Simulation summary

- CH3CH(CH2)NC(CH3)NCH(CH3)CH3 adsorbed on Al/Co-terminated CoAl(110): rev-vdW-DF2 shortest bond from adsorbate C to surface Co 2.02 Å, shortest bond from adsorbate C to surface Al 2.14 Å, shortest bond from adsorbate H to surface Co 1.81 Å, shortest bond from adsorbate N to surface Al 1.98 Å, shortest bond from adsorbate N to surface Co 2.01 Å, C-H bond length within the adsorbate 1.15 Å
- butanal adsorbed on bare Co(0001), coverage 1.19 per nm², intact: vdW-DF2 shortest bond from adsorbate C to surface Co 2.05 Å